| compound | symmetry | functional | formation energy per atom [eV/atom] |
|---|---|---|---|
| Mo₂PaTa | Fm3̄m | GGA-PBEsol | -0.03 |
| KMo₃Te₃ | P6₃/m | r2SCAN+rVV10 | -0.57 |
| Ba₄Bi₂O | I4mm | HSE | -1.60 |
| Te₄Zr₃ | Pm | r2SCAN+D4 | -1.03 |